Calculated properties

## wurtzite AlN in P63mc, O on N's site, charge +1
hybrid DFT (HSE06) results
oxygen–aluminum distance for the 3 closest aluminum neighbors: 1.95 Å
O–Al stretching force constant for the 3 nearest Al neighbors: 2.3 eV/Å²
separation between oxygen and its 4th closest neighboring aluminum atom: 1.97 Å
spring constant along the line from oxygen to the 4th closest aluminum atom: 1.5 eV/Å²